First-principles data

Formula, Symmetry, Theory, Result
Ca3Al2Sb4, C2/c, r²SCAN+rVV10, elastic stiffness constant C46 -1.4 GPa
ordered Pb2AsS3I0.5Cl0.5, Pmn21, r²SCAN + spin-orbit coupling, spin splitting of the valence band 0.00 meV; spin splitting of the conduction band 4 meV
sulvanite-type Cu3TaS4, P-43m, DFT (r2SCAN), hull distance 0.0 meV per atom; atomization energy per atom 4.65 eV/atom; ρ_calc 5.01 g/cc; formation energy E_f calculated with spin–orbit coupling (SOC) -0.720 eV/atom
KTl2Sb, Cmcm, r²SCAN+rVV10, "real part of the dielectric function at 633 nm 16; optical dielectric constant (imaginary part, 633 nm) 17"
La2Cu4ZnSn, P-3m1, DFT (r2SCAN), density of states at the Fermi level 0.66 per eV per atom
Y6Zn5Sn, Immm, DFT (r2SCAN), EFG tensor eigenvalue Vzz for Sn 0.85 ×10²¹ V/m²; quadrupole asymmetry parameter for tin 0.49
Sr2NiPd4Ga3, P-4m2, DFT (r2SCAN), width of the hyperbolic region 0.00 eV; avg. Im ε_inter for λ from 800 to 2500 nm 38
BaSr2Mn2Si4O14, C2, r²SCAN+U shifted to the HSE06 gap, "direct optical absorption onset E_onset at 1 μm⁻¹ 3.63 eV; theoretical absorption threshold measured from the band-gap energy 0.07 eV; direct optical absorption onset E_onset at 10 μm⁻¹ 4.31 eV; linear absorption coefficient (direct transitions, 589 nm) 0.00 per μm; η_max of an ideal 0.5 μm thick solar cell (direct transitions only) 0.4 %"